Formula & Method & Result \\
\hline
TmIn3(100) covered by TiTc(110) & r2SCAN+rVV10 & work per unit area to separate the interface into two free surfaces 3.11 J/m^2; minimum atom–atom distance between film and substrate 2.59 Å; work function of the film minus that of the substrate 0.98 eV \\
ZrGe2(001) covered by TaO2(100) & r2SCAN+rVV10 & work per unit area to separate the interface into two free surfaces 1.07 J/m^2; minimum atom–atom distance between film and substrate 2.02 Å; work function of the film minus that of the substrate 0.56 eV \\
CaSnF6(01-12) covered by Ba3As2O8(0001) & r2SCAN+rVV10 & work per unit area to separate the interface into two free surfaces 0.40 J/m^2; minimum atom–atom distance between film and substrate 2.41 Å; interface dipole Δ -2.95 eV \\
Fdd2 Au2O3(110) on P4mm PbTiO3(100) & r2SCAN+rVV10 & work per unit area to separate the interface into two free surfaces 1.89 J/m^2; minimum atom–atom distance between film and substrate 1.84 Å; interface dipole Δ 0.04 eV \\